Calculated properties

Y₃Pd₄ (145̄0) surface (space group R3̄), terminated by YPd over YPd₂
functional: DFT (r2SCAN)
work function: 3.52 eV

alpha-gallium(III) nitride, Li_{Ga}–Li_{Ga} center
functional: hybrid DFT (HSE06)
binding energy (positive if they attract) (Fermi level at mid-gap): -0.74 eV